Computed values

compound	space group	system	functional	conduction band minimum below the vacuum level [eV]
ordered Ba₀.₂₅Sr₀.₇₅TiO₃	P4/mmm	(101) slab, O (out of SrO) termination above TiO (out of TiO₂), O (out of SrO), TiO (out of TiO₂) and BaO, from the bulk band edges	r2SCAN meta-GGA	4.39